crystal & symmetry & case & method & remark & fault energy per unit area [mJ/m²] \\
\hline
Y & P63/mmc & coherent twin boundary on (10-11) & PBEsol on r²SCAN geometries & not checked against measurements & 55.7 \\